When an ordered alloy with Ge on 1 of 32 Si sites in Si [Fd-3m] (neutral Si31Ge cell of symmetry I-43m, in tension along [111], other stresses relaxed) is calculated with r2SCAN meta-GGA (remark: on a k-mesh that may miss the band edges), the theoretical energy gap E_g at 12.5% elongation (top of the filled states to bottom of the empty states, vanishing if the solute adds free electrons or holes) is 0.23 eV, the theoretical energy gap E_g at 15% elongation (top of the filled states to bottom of the empty states, vanishing if the solute adds free electrons or holes) is 0.00 eV, the theoretical energy gap E_g at 17.5% elongation (top of the filled states to bottom of the empty states, vanishing if the solute adds free electrons or holes) is 0.00 eV, the theoretical energy gap E_g at 20% elongation (top of the filled states to bottom of the empty states, vanishing if the solute adds free electrons or holes) is 0.00 eV and the theoretical energy gap E_g at 22.5% elongation (top of the filled states to bottom of the empty states, vanishing if the solute adds free electrons or holes) is 0.00 eV.